{"formula": "rutile (titanium dioxide)", "case": "Co substituting for Ti, charge -2, spin 3/2, about D2h symmetry, nucleus: Co with 6 O at 2.05 to 2.08 Å, part of the defect and with the most spin", "xc": "DD-PBE0 on HSE06 geometries", "remark": "not checked against measurements", "⁵⁹Co nuclear quadrupole coupling constant [MHz]": -103}
{"formula": "Sb-site-doped GaSb (F-43m) with 2.7×10²⁰ Si atoms per cm³ (1.56% of that sublattice)", "case": "periodic array of neutral dopants, at the undoped r2SCAN+rVV10 lattice", "xc": "r²SCAN", "remark": "not checked against measurements", "calculated bandgap shift caused solely by the dopants' lattice strain [eV]": 0.035}
{"formula": "a single Mn adatom on Fe(100)", "xc": "RPBE", "remark": "the same calculation in r2SCAN+rVV10 missed its lab check on metal adatoms; functionals disagree on its spin", "ΔE_ads from the free atom (negative = exothermic) [eV]": -2.382}
{"formula": "a-InGaO (In:Ga = 1:5)", "case": "In atom (with a share of the trapped electrons; neighbours O at 2.16, 2.19, 2.48 and 2.56 Å; nearest metal Ga at 2.61 Å; 1.82 Å from the defect) at an O vacancy with one H 3.2 Å away (charge -1; as H on metal; the missing O was bonded to 3 Ga; the metals nearest to the vacant site are Ga at 1.6 Å, In at 1.8 Å, Ga at 2.1 Å, Ga at 3.1 Å and Ga at 3.4 Å)", "xc": "HSE06 ΔSCF on r2SCAN geometries", "remark": "not checked against measurements; a learned potential made the glass; metals trap two of the electrons, and in HSE06 such forms are almost never as stable as charge +1; without the cell's charged background, about 0.2 eV higher per unit of positive charge", "EB(In 3d) − ⟨EB(In 3d, defect-free film)⟩ [eV]": -0.66}
{"formula": "HfO2 (polar orthorhombic, Pca2_1) co-doped with Y on 12.5% and Ge on 6.25% of cation sites, with charge-compensating vacancies on 3.12% of the O sublattice", "case": "stress-free, one quasi-random Hf26Y4Ge2O62 cell, single domain, axis 1 the long one and 3 along the polarization as counted from fluorite", "xc": "r²SCAN", "remark": "not checked against measurements", "piezoelectric strain coefficient d31 [pm/V]": -2.5, "piezoelectric strain coefficient d32 [pm/V]": -1.3, "piezoelectric strain coefficient d15 [pm/V]": 0.8, "piezoelectric strain coefficient d24 [pm/V]": 11.3}
{"formula": "silicon vacancy (V_Si) in the vicinity of the Si(001)-HfO2 interface", "case": "1.6 Å into the Si from interface 2, the lower (001) face of Si against HfO2, at a site bonded to 4 Si", "xc": "HSE", "remark": "one site in one model; a nearby site is lower; a lower state of another sort isn't counted; the defect moves or rebonds away from this site; includes a wider rearrangement of the stack; not converged with the cell's size; a charge may be bound only by the small cell; this method missed its lab check", "disproportionation energy U_eff for 2 D^q → D^(q+1) + D^(q−1), q = 0 [eV]": -1.05}
{"formula": "hydroxylated monoclinic ZrO2(-111), with 4.5 bridging OH per nm²", "case": "reaction O-H* + Zr(MeCp)2Me(OMe) → O-Zr(MeCp)2Me* + MeOH (first ligand exchange), 1.33 nm² cell", "xc": "r2SCAN+rVV10", "remark": "this method missed its lab check on barriers; a higher saddle may lie on the way", "barrier height ΔE‡ referenced to the adsorbed reactant state [eV]": 0.69, "TS energy relative to isolated reactants [eV]": -1.11, "reverse activation barrier Ea,r with respect to the adsorbed products [eV]": 0.21, "overall energy barrier including desorption (largest rise from any state to a subsequent one) [eV]": 0.88}
{"formula": "α-PbO2-structured TiO2 with 1 In_Ti and 1 P_Ti substitutions in 16 formula units", "case": "lowest arrangement found, stress-free, space group P1", "xc": "r2SCAN+rVV10", "remark": "not checked against measurements; the α-PbO2-type cell's phonons weren't tested", "shortest lattice parameter [Å]": 4.545, "middle lattice parameter [Å]": 4.873, "longest lattice parameter [Å]": 5.587, "volume per formula unit [Å³]": 30.93, "maximum deviation of the atoms from their ideal crystallographic positions [Å]": 0.60}
{"formula": "PtF* → Pt* + F* on Pt(111)", "xc": "RPBE//rev-vdW-DF2", "forward activation barrier from the adsorbed reactant [eV]": 1.33}
{"formula": "WZ Al0.75Y0.25N(0001) between Zr-terminated ZrB2(0001) plates with no voltage across them", "case": "8 cation planes thick, ordered alloy with zigzag chains of the rarer cation, AlB2-type ZrB2 strained to fit the film, abrupt single-domain model, planes counted from the interface that the polarization points away from", "xc": "r2SCAN+rVV10", "remark": "not checked against measurements; the electrode is strained by up to 5.6%", "cation ⟨q_Bader⟩ in cation layer 1 [e]": 2.22, "cation ⟨q_Bader⟩ in cation layer 2 [e]": 2.27, "cation ⟨q_Bader⟩ in cation layer 3 [e]": 2.28, "cation ⟨q_Bader⟩ in cation layer 4 [e]": 2.28, "cation ⟨q_Bader⟩ in cation layer 5 [e]": 2.28, "cation ⟨q_Bader⟩ in cation layer 6 [e]": 2.28}
{"formula": "intermediate of the gas-phase ligand exchange Mo(CH2CHCH2)Cp(CO)2 + BCl3 → MoCpCl(CO)2 + BCl2CH2CHCH2", "case": "singlet, with both the old and the new bonds", "xc": "ωB97X-D3(BJ)", "relative entropy at 298 K and 1 bar (vs. separated reactants) [J/(mol K)]": -184.0, "Hirshfeld charge of the first reactant fragment [e]": 0.35}
{"formula": "sphalerite-type ZnS(110) with a 2:1 mix of molecular and dissociated (SH + H) H2S, totaling one molecule per surface Zn", "case": "band of the S-H stretch of hydrogen-bonded SH2 bonded to Zn (the higher in wavenumber of 2 such; one mode per cell) at the reacting site after the step S-H* + MoO2Cl2 → S-MoO2Cl* + HCl, 1.2 nm² cell", "xc": "rev-vdW-DF2", "remark": "the product may have lower forms", "ν̃_harm [1/cm]": 2428}
{"formula": "amorphous In-Ga oxide (In:Ga = 2:1)", "case": "O atom (bonded to 4 In; 3.40 Å from the defect) at an O vacancy holding one H (charge -1; as H on metal; the missing O was bonded to 4 In; nearest metals In at 2.1 Å, In at 2.2 Å, In at 2.3 Å, In at 2.4 Å and Ga at 2.7 Å)", "xc": "HSE06 on r2SCAN geometries", "remark": "such values missed their lab check; a learned potential made the glass; it may ionize in a larger cell; metals trap two of the electrons, and in HSE06 such forms are almost never as stable as charge +1", "nuclear quadrupole coupling constant C_Q of ¹⁷O [MHz]": 2.34}
{"formula": "tantalum nitride", "sg": "P-62m, No. 189", "case": "(11-20) face, ε-phase structure, 15.6 Å slab, relaxed in the 1×1 cell, cut between atomic planes 1.58 Å apart, with N outermost on one side and Ta on the other, on the side cut with Ta outermost, for the N atom 0.80 Å below the outermost atom", "xc": "r²SCAN", "remark": "may depend on the slab's thickness; r2SCAN probably overstates the clean faces' magnetism; the clean faces are a reconstruction, which may need heat to form", "z − z_bulk (z along the outward surface normal) [Å]": 0.31, "lateral atomic relaxation from the bulk-truncated position [Å]": 0.01, "q_Bader [e]": -1.75, "nearest N–Ta separation [Å]": 2.198}
{"formula": "zircon-type ZrSiO4", "case": "Zn interstitial", "xc": "r²SCAN", "remark": "this charge state isn't settled", "net atomic charge of Zn from Bader analysis, defect charge state -1 [e]": 0.38, "net atomic charge of Zn from Bader analysis, defect charge state -2 [e]": 0.44}
{"formula": "SiO2 film on Si3N4", "case": "Si atom (bonded to 4 N at 1.69 to 1.90 Å; 4.9 Å from the defect's centre; 2.4 Å into the amorphous Si3N4 from the interface) at a Si dangling bond (backed by three N) with Al in place of the Si (charge 0; 1.8 Å into the amorphous Si3N4 from the interface) in a stack", "xc": "HSE06 ΔSCF", "remark": "atoms' shifts narrowly missed their lab check; one small model of the interface; the frozen core made Si's shifts 12% too large in test molecules", "Si 2p binding energy shift relative to the average inside the defect-free amorphous Si3N4 [eV]": 1.01}
{"formula": "the reaction Ir(C2H4)2(acac)(g) + 7 O3(g) → Ir(s) + 9 CO(g) + 15/2 H2(g) + 7 O2(g)", "case": "acac: acetylacetonate", "xc": "rev-vdW-DF2", "remark": "this method missed its lab check, putting depositions too far uphill", "ΔE_elec of reaction [eV]": -11.92, "thermodynamic driving force as ΔG of reaction at 200 °C, each gas at 1 bar [eV]": -24.29, "thermodynamic driving force as ΔG of reaction at 300 °C, each gas at 1 bar [eV]": -26.49, "thermodynamic driving force as ΔG of reaction at 400 °C, each gas at 1 bar [eV]": -28.68}
{"formula": "gaseous Te(vinyl)Cl", "case": "name: chloro(vinyl)tellurium", "xc": "binary-encounter-Bethe (BEB) theory on G0W0 levels//ωB97X-D3(BJ)", "remark": "not checked against measurements", "electron-impact ionization rate constant (Maxwellian EEDF, Te = 2 eV) [m³/s]": 7.8e-16, "electron-impact ionization rate constant (Maxwellian EEDF, Te = 3 eV) [m³/s]": 4.9e-15, "electron-impact ionization rate constant (Maxwellian EEDF, Te = 5 eV) [m³/s]": 2.6e-14, "electron-impact ionization rate constant (Maxwellian EEDF, Te = 10 eV) [m³/s]": 1.2e-13}
{"formula": "substitutional defect P_O in an unsupported BiOCl sheet one monolayer thick", "xc": "rev-vdW-DF2", "remark": "one charge is never the lowest in HSE06 (negative U); such values missed their lab check", "(+1/0) donor level above the valence band [eV]": 2.43, "(+1/0) donor level below the conduction band [eV]": 0.32, "ε(+1/0) vs. vacuum [eV]": -5.23, "(0/-1) acceptor level above the valence band [eV]": 1.15, "(0/-1) acceptor level below the conduction band [eV]": 1.60, "ε(0/-1) vs. vacuum [eV]": -6.51}
{"formula": "a-GaZnO (Ga:Zn = 1:2)", "case": "O atom (bonded to 4 Zn; 3.94 Å from the defect) at an O vacancy (charge +2; the missing O was bonded to 1 Ga and 3 Zn; nearest metals Zn at 2.3 Å, Zn at 2.4 Å, Zn at 2.7 Å, Ga at 3.0 Å and Ga at 3.5 Å)", "xc": "r²SCAN", "remark": "not checked against measurements; a learned potential made the glass; without the cell's charged background, about 0.2 eV higher per unit of positive charge; with the core hole its sign may differ", "initial-state O 1s core-level binding energy shift relative to the O average in the defect-free film [eV]": -0.42, "O 1s binding energy shift in the initial-state approximation, relative to the same atom without the defect [eV]": -0.28}
{"formula": "molybdenum", "sg": "Im-3m, No. 229", "case": "substitutional Al-P pair (both on Mo sites), 108-site supercell, 5.22 Å apart, on lattice sites 5.23 Å apart, sharing no host neighbours", "xc": "PBEsol on rescaled r2SCAN geometries", "remark": "the same calculation in r2SCAN missed its lab check on indium's pairs in Cu and Ag; may not be converged with the k-mesh", "binding energy Eb (positive values indicate an attractive interaction) [eV]": 0.031}
{"formula": "alpha-beryllium oxide", "case": "Pt substituting for Be", "xc": "DD-RSH-CAM", "remark": "spin-orbit coupling matters here, and is left out; less sure for a partly filled d or f shell; the host's gap may be too wide", "(+2/+1) double donor level above the valence band [eV]": 2.95, "(+2/+1) double donor level below the conduction band [eV]": 8.72, "(+1/0) donor level above the valence band [eV]": 4.62, "(+1/0) donor level below the conduction band [eV]": 7.04, "(0/-1) acceptor level above the valence band [eV]": 5.98, "(0/-1) acceptor level below the conduction band [eV]": 5.69}
{"formula": "the aqueous equilibrium [Hf(C2O4)2(H2O)4] ⇌ [Hf(C2O4)2(OH)(H2O)2]⁻ + H2O + H⁺", "case": "ligand, in any protonation state: oxalate", "xc": "ωB97M-V/C-PCM//B3LYP-D4 with no outer waters and a literature proton hydration energy", "remark": "the same calculation in ωB97M-V/SMD missed its lab check", "−log Ka at 25 °C": -7.1}
{"formula": "H-terminated Si0.5Ge0.5(100)-(2×1), one H per dimer atom, with Cl replacing H at 3.3 nm⁻²", "case": "recoil ejection of SiCl from the surface, kick along the outward normal to the group SiCl as a whole, which has 2 Si-Si and 1 Si-Ge bonds to the surface and whose Si lies 2.00 Å below the highest atom, 1.22 nm² cell at 0 K", "xc": "r2SCAN molecular dynamics", "remark": "not checked against measurements; a weaker kick sends it skimming sideways, and might free it in the end; the threshold for a recoil of one of its atoms alone could be quite different", "threshold recoil energy Eth [eV]": 9.09, "recoil-threshold to frozen-atom-removal energy ratio": 1.45}
{"formula": "CdTe (F-43m) with As on 3.12% of the Te sites (4.5×10²⁰ cm⁻³)", "case": "periodic array of neutral dopants, at the undoped r2SCAN+rVV10 lattice, no spin-orbit coupling", "xc": "HSE06 on r2SCAN geometries", "remark": "not checked against measurements", "band velocity renormalization v/v_undoped at the Fermi surface (corrected for Brillouin-zone folding)": 0.99, "spectral weight retained by the unfolded band at EF [%]": 87, "As contribution to the band at the Fermi level [%]": 7.0, "fraction of the band on the replaced host atom prior to doping, at the Fermi surface [%]": 2.7}
{"formula": "single Pb adatom on the Rh(100) surface", "xc": "transition-state theory on r2SCAN+rVV10", "remark": "this method missed its lab check on barriers; the program warned about an electronic state", "hopping rate per path in the easiest direction at 25 °C [s⁻¹]": 800, "hopping rate per path in the easiest direction at 100 °C [s⁻¹]": 59000, "hopping rate per path in the easiest direction at 250 °C [s⁻¹]": 8e+06, "hopping rate per path in the easiest direction at 400 °C [s⁻¹]": 1.2e+08}
{"formula": "α-cristobalite SiO2(101) with 4.9 single silanols per nm²", "case": "reaction O-H* + HfI4 → O-HfI3* + HI (first ligand exchange), 1.63 nm² cell", "xc": "RPBE//r2SCAN+rVV10", "remark": "r2SCAN+rVV10 missed its lab check on barriers; a lower path may exist", "E_rev‡, largest minimum-to-saddle rise [eV]": 0.94}
{"formula": "trigonal Te", "sg": "P3121", "case": "interstitial Fe", "xc": "HSE", "remark": "an unsure finite-size correction; a lower state may be missing; spin-orbit coupling matters here, and is left out; less sure for a partly filled d or f shell; a charge may not be stable; this method missed its lab check", "(+2/+1) double donor level above the valence band [eV]": 0.28, "(+2/+1) double donor level below the conduction band [eV]": 0.34}
{"formula": "GaAs", "sg": "F-43m", "case": "Ni on Ga's site at the Ga core of the 90° Shockley partial, Burgers vector 1/6⟨112⟩, line along ⟨110⟩, glide plane (111), core structure: glide set, with the double-period reconstruction, one defect per 16.0 Å of line", "xc": "HSE06 on r2SCAN geometries", "remark": "the same calculation in r2SCAN missed its lab check in Si", "dislocation binding energy with the Fermi level at the middle of the band gap, positive if attractive, defect charge -1 in the bulk and 0 at the dislocation core [eV]": 0.57, "binding energy to the dislocation in charge state 0 (positive = attractive) [eV]": 1.15}
{"formula": "diamond cubic Si", "sg": "Fd-3m", "case": "Au on Si's site next to interstitial Mn, charge -1, spin 5/2, about C3v symmetry", "xc": "r2SCAN on HSE06 geometries", "remark": "sensitive to the k-mesh", "total spin population on the Au atoms [electrons]": 0.06, "total spin population on the Mn atoms [electrons]": 3.84, "total spin population on the Si atoms [electrons]": 1.10}
{"formula": "a-In–Ga–Zn–O with cation ratio In:Ga:Zn = 5:1:6", "case": "In atom (bonded to 5 O; 2.68 Å from the defect) at interstitial H (charge -1; as a hydroxyl; nearest metals In at 2.7 Å, Zn at 2.7 Å, Ga at 2.8 Å, Zn at 2.8 Å and Zn at 3.3 Å)", "xc": "r²SCAN", "remark": "such values missed their lab check, which had only other elements; a learned potential made the glass; it may ionize in a larger cell; metals trap two of the electrons, and in HSE06 such forms are almost never as stable as charge +1", "indium-115 quadrupolar coupling C_Q [MHz]": 108, "η (EFG)": 0.75}
{"formula": "Si dangling bond (backed by two Si and one O) with As in place of the Si near the interface of HfO2/SiO2 on Si(001)", "case": "0.5 Å into the Si from interface 4, the lower (001) face of Si against SiO2", "xc": "HSE", "remark": "one site in one model; shallow levels aren't counted", "charge state of lowest formation energy over the whole Si band gap [e]": 0.00}